r2SCAN gives ZnLiGe (space group P-6m2, hexagonal) an average interband ε₂ between 800 and 2500 nm of 13. r2SCAN+rVV10 gives Ru2NiLa6Cl3 (space group C2/m, monoclinic) an average interband ε₂ between 800 and 2500 nm of 15. r2SCAN gives Pt4Rh4W (space group I4/mmm, tetragonal) an average interband ε₂ between 800 and 2500 nm of 73. r2SCAN+rVV10 gives Bi3Sr7N2 (space group Cmmm, orthorhombic) an average interband ε₂ between 800 and 2500 nm of 4.2. r2SCAN predicts that YNi3Al9 (space group R32) has an average interband ε₂ between 800 and 2500 nm of 18. r2SCAN gives Sc3Ir2Ga (space group P4/mmm) an average interband ε₂ between 800 and 2500 nm of 39. r2SCAN gives AgHfSc (space group Cmcm, orthorhombic) an average interband ε₂ between 800 and 2500 nm of 35. r2SCAN gives Ir2BaB2 (space group Fddd, orthorhombic) an average interband ε₂ between 800 and 2500 nm of 18. r2SCAN predicts that Sc5SbSe5 (space group C2/m, monoclinic) has an average interband ε₂ between 800 and 2500 nm of 5.3. r2SCAN gives BaMg5Ge2 (space group Immm) an average interband ε₂ between 800 and 2500 nm of 25. r2SCAN predicts that V2Ti3B6 (space group Cmmm, orthorhombic) has an average interband ε₂ between 800 and 2500 nm of 24. r2SCAN gives GaIr2 (space group P2/m, monoclinic) an average interband ε₂ between 800 and 2500 nm of 35. r2SCAN gives In3PdY3Ge2 (space group P-62m, hexagonal) an average interband ε₂ between 800 and 2500 nm of 23. r2SCAN gives Fe2DySi2 (space group I4/mmm, tetragonal) an average interband ε₂ between 800 and 2500 nm of 27. r2SCAN gives Sn2CuSr (space group Cmcm, orthorhombic) an average interband ε₂ between 800 and 2500 nm of 18. r2SCAN gives Zn4Sr3Si4 (space group Immm, orthorhombic) an average interband ε₂ between 800 and 2500 nm of 13. r2SCAN+rVV10 gives Bi2CuBa (space group Cmcm, orthorhombic) an average interband ε₂ between 800 and 2500 nm of 14. r2SCAN gives Sc7As2Te2 (space group Imm2, orthorhombic) an average interband ε₂ between 800 and 2500 nm of 29. r2SCAN predicts that Fe2Ge3 (space group R-3c) has an average interband ε₂ between 800 and 2500 nm of 19. r2SCAN gives GaZrGe (space group Cmcm, orthorhombic) an average interband ε₂ between 800 and 2500 nm of 24. r2SCAN predicts that Ta4ScC4 (space group I4/m, tetragonal) has an average interband ε₂ between 800 and 2500 nm of 36. r2SCAN predicts that Zn2FeZr6 (space group P-62m, hexagonal) has an average interband ε₂ between 800 and 2500 nm of 46. r2SCAN predicts that CaRu2SiC (space group Cmcm) has an average interband ε₂ between 800 and 2500 nm of 34. r2SCAN predicts that Ag6Ga (space group R-3m) has an average interband ε₂ between 800 and 2500 nm of 25. r2SCAN gives Y3Ga4Ge2 (space group C2/m) an average interband ε₂ between 800 and 2500 nm of 19. r2SCAN gives IrSe2 (space group Pnma, orthorhombic) an average interband ε₂ between 800 and 2500 nm of 14. r2SCAN gives ZnAuAgHf (space group F-43m, cubic) an average interband ε₂ between 800 and 2500 nm of 28. r2SCAN predicts that Pt4Sc3Si4 (space group Immm, orthorhombic) has an average interband ε₂ between 800 and 2500 nm of 13. r2SCAN predicts that IrNb (space group Pmma, orthorhombic) has an average interband ε₂ between 800 and 2500 nm of 52. r2SCAN gives Hf2ZrCo3 (space group Cmmm) an average interband ε₂ between 800 and 2500 nm of 18. r2SCAN gives Sr3In2Ge (space group Cmcm) an average interband ε₂ between 800 and 2500 nm of 12. r2SCAN gives Sc2Pt2In (space group Immm) an average interband ε₂ between 800 and 2500 nm of 27.